Simulation summary

Within r2SCAN+U, GeVO4 (I-4) is found to have a Ge phonon band center of 283 1/cm, a V phonon band center of 353 1/cm and an O phonon band center of 452 1/cm.
MnAsO4·H2O (C2/c) was studied in r2SCAN+U, where its Mn phonon band center equals 277 1/cm, its H phonon band center equals 1686 1/cm, its As phonon band center equals 329 1/cm and its O phonon band center equals 461 1/cm.
Cu2HgSnSeS3 (Cm) was studied in DFT-r2SCAN, where its Cu phonon band center equals 110 1/cm, its Hg phonon band center equals 57 1/cm, its Sn phonon band center equals 138 1/cm, its Se phonon band center equals 152 1/cm and its S phonon band center equals 251 1/cm.
hexagonal Zr₅Pb₃Si (P6₃/mcm) was studied in DFT-r2SCAN, where its Zr phonon band center equals 151 1/cm, its Pb phonon band center equals 98 1/cm and its Si phonon band center equals 306 1/cm.
orthorhombic MgV₂O₅ (Cmcm) was studied in r2SCAN+U, where its Mg phonon band center equals 307 1/cm, its V phonon band center equals 368 1/cm and its O phonon band center equals 448 1/cm.
tetragonal magnesium germanium nitride (I-42d) was studied in DFT-r2SCAN, where its Mg phonon band center equals 338 1/cm, its Ge phonon band center equals 279 1/cm and its N phonon band center equals 582 1/cm.
Mg2CdSeS2 (Cmc21) was studied in r2SCAN+rVV10, where its Mg phonon band center equals 259 1/cm, its Cd phonon band center equals 99 1/cm, its Se phonon band center equals 143 1/cm and its S phonon band center equals 240 1/cm.
PbFCl-type bismuth(III) oxybromide was studied in r2SCAN+rVV10, where its Bi phonon band center equals 97 1/cm, its O phonon band center equals 377 1/cm and its Br phonon band center equals 101 1/cm.
Within DFT-r2SCAN, trigonal MgPtAsO₆ (P-31c) is found to have a Mg phonon band center of 264 1/cm, a Pt phonon band center of 210 1/cm, an As phonon band center of 266 1/cm and an O phonon band center of 492 1/cm.
Within r2SCAN+U, rhombohedral CaFeSn(PO₄)₃ (R3c) is found to have a Ca phonon band center of 191 1/cm, a Fe phonon band center of 254 1/cm, a Sn phonon band center of 217 1/cm, a P phonon band center of 653 1/cm and an O phonon band center of 506 1/cm.
Within DFT-r2SCAN, cubic Rb₂Cd₂(SO₄)₃ (P2₁3) is found to have a Rb phonon band center of 71 1/cm, a Cd phonon band center of 123 1/cm, a S phonon band center of 683 1/cm and an O phonon band center of 485 1/cm.
Within DFT-r2SCAN, rhombohedral Cr₄Se₃S₃ (R3) is found to have a Cr phonon band center of 220 1/cm, a Se phonon band center of 164 1/cm and a S phonon band center of 266 1/cm.
tetragonal indium sesquiselenide (I4₁md) was studied in r2SCAN+rVV10, where its In phonon band center equals 124 1/cm and its Se phonon band center equals 137 1/cm.
monoclinic BaMg₃GeN₄ (Cm) was studied in DFT-r2SCAN, where its Ba phonon band center equals 103 1/cm, its Mg phonon band center equals 332 1/cm, its Ge phonon band center equals 246 1/cm and its N phonon band center equals 475 1/cm.
Within r2SCAN+rVV10, trigonal Bi₄In₂S₉ (P-3c1) is found to have a Bi phonon band center of 75 1/cm, an In phonon band center of 109 1/cm and a S phonon band center of 201 1/cm.
Within DFT-r2SCAN, BiSc6O12 (R-3) is found to have a mean phonon frequency of 337 1/cm, a Debye temperature from the mean phonon frequency of 647 K, a maximum phonon gap of 10 1/cm, a vibrational energy at 0 K of 62.7 meV/atom and a c_v at 298 K of 0.557 J g⁻¹ K⁻¹.
Within r2SCAN+rVV10, monoclinic C₄H₆CuO₆ (P2₁/c) is found to have a Cu phonon band center of 207 1/cm, a H phonon band center of 1680 1/cm, a C phonon band center of 896 1/cm and an O phonon band center of 515 1/cm.
Within DFT-r2SCAN, rhombohedral Sr₄IrO₆ (R-3c) is found to have a Sr phonon band center of 143 1/cm, an Ir phonon band center of 184 1/cm and an O phonon band center of 370 1/cm.
GeAsSe (Pnna) was studied in r2SCAN+rVV10, where its Ge phonon band center equals 196 1/cm, its As phonon band center equals 166 1/cm and its Se phonon band center equals 140 1/cm.
Within r2SCAN+U, NiCrF6 (R-3) is found to have a Ni phonon band center of 226 1/cm, a Cr phonon band center of 383 1/cm and a F phonon band center of 322 1/cm.
Within r2SCAN+U, monoclinic Sr₂FePtO₆ (P2₁/c) is found to have a mean phonon frequency of 298 1/cm, a Debye temperature from the mean phonon frequency of 571 K, a maximum phonon gap of 131 1/cm, a vibrational energy at 0 K of 55.3 meV/atom and a c_v at 298 K of 0.392 J g⁻¹ K⁻¹.
Ta2VO6 (P42/mnm) was studied in r2SCAN+U, where its Ta phonon band center equals 167 1/cm, its V phonon band center equals 256 1/cm and its O phonon band center equals 453 1/cm.
HP2-silicon(IV) sulfide was studied in DFT-r2SCAN, where its Si phonon band center equals 390 1/cm and its S phonon band center equals 263 1/cm.
Within r2SCAN+U, szmikite (MnSO₄·H₂O) is found to have a Mn phonon band center of 183 1/cm, a H phonon band center of 1689 1/cm, a S phonon band center of 684 1/cm and an O phonon band center of 486 1/cm.
tetragonal CaCuTeF (P4/nmm) was studied in DFT-r2SCAN, where its Ca phonon band center equals 172 1/cm, its Cu phonon band center equals 93 1/cm, its Te phonon band center equals 110 1/cm and its F phonon band center equals 244 1/cm.
wurtzite gallium(III) antimonide (P6₃mc) was studied in r2SCAN+rVV10, where its Ga phonon band center equals 166 1/cm and its Sb phonon band center equals 129 1/cm.
Within DFT-r2SCAN, monoclinic LaAs₂P₃ (P2₁/m) is found to have a mean phonon frequency of 212 1/cm, a Debye temperature from the mean phonon frequency of 406 K, a maximum phonon gap of 49 1/cm, a vibrational energy at 0 K of 39.3 meV/atom and a c_v at 298 K of 0.351 J g⁻¹ K⁻¹.
trigonal scandium oxysulphide (P-3m1) was studied in DFT-r2SCAN, where its Sc phonon band center equals 263 1/cm, its O phonon band center equals 436 1/cm and its S phonon band center equals 250 1/cm.
Within r2SCAN+U, rhombohedral CsCr(CO₃)₂ (R-3) is found to have a Cs phonon band center of 64 1/cm, a Cr phonon band center of 309 1/cm, a C phonon band center of 1005 1/cm and an O phonon band center of 531 1/cm.
tetragonal SrZnSbF (P4/nmm) was studied in DFT-r2SCAN, where its mean phonon frequency equals 143 1/cm, its Debye temperature from the mean phonon frequency equals 275 K, its maximum phonon gap equals 0 1/cm, its vibrational energy at 0 K equals 26.7 meV/atom and its c_v at 298 K equals 0.324 J g⁻¹ K⁻¹.
rhombohedral Rb₄PbBr₆ (R-3c) was studied in r2SCAN+rVV10, where its Rb phonon band center equals 67 1/cm, its Pb phonon band center equals 70 1/cm and its Br phonon band center equals 78 1/cm.
tetragonal B₂SeS₂ (I4₁md) was studied in DFT-r2SCAN, where its B phonon band center equals 596 1/cm, its Se phonon band center equals 161 1/cm and its S phonon band center equals 333 1/cm.